Calculated properties

diamond cubic Si, defect pair of a substitutional tellurium impurity and a substitutional bismuth impurity, N↑ − N↓ equivalent to 0 μB at q = +3 and 1 μB at q = +2; HISS + one-dimensional multiphonon theory with HSE06 coupling (remark: one charge is never the lowest (negative U); the pair isn't bound at some charges; such values missed their lab check badly, and real capture can be far faster); direct multiphonon capture cross-section at 300 K (hole capture at charge +2): 8.9e-18 cm²